{"formula": "hexagonal neptunium monophosphide", "sg": "P63/mmc", "xc": "r²SCAN", "remark": "doubtful: it relaxed to a cell whose proportions differ from the given one's by over 8%", "magnetic moment per atom [μB per atom]": 2.0}
{"formula": "rhombohedral LiLa2FeO6", "sg": "R-3", "case": "-1% biaxial strain in the (11-20) plane", "xc": "HSEsol", "remark": "not the ground state", "calculated electronic band gap [eV]": 2.5}
{"formula": "monoclinic Au3I2ClBr6", "sg": "C2/m", "xc": "r²SCAN", "density ρ [g/cm^3]": 5.944, "mean nearest-neighbour (NN) spacing [angstrom]": 2.650, "lattice parameter a [angstrom]": 7.979, "cell parameter along the b axis [angstrom]": 11.56, "unit cell dimension c [angstrom]": 9.139, "β (conventional cell) [°]": 115.7}
{"formula": "monoclinic ordered Ta0.25Nb0.75As0.25P0.75", "sg": "Cm", "xc": "r²SCAN", "min. As–1NN distance [angstrom]": 2.603, "largest As–ligand distance in the first coordination shell [angstrom]": 2.610}
{"formula": "hexagonal NbCu2Al", "sg": "P63/mmc", "xc": "r²SCAN", "ΔHf [eV per atom]": -0.1}
{"formula": "orthorhombic barium cuprate", "sg": "Cmmm", "case": "+0.8% uniaxial strain along [010]", "xc": "PET-MAD-S 1.6 (machine-learned potential)", "average volume per atom [Å³ per atom]": 15}
{"formula": "Heusler NbCo2Al", "sg": "Fm-3m", "case": "spins 120° spiral", "xc": "LDA", "calculated electronic band gap [eV]": 0.0}
{"formula": "hexagonal Sr3MnN3", "sg": "P63/m", "case": "+0.5% biaxial strain in the (0001) plane", "xc": "PBEsol", "average volume per atom [Å³ per atom]": 19}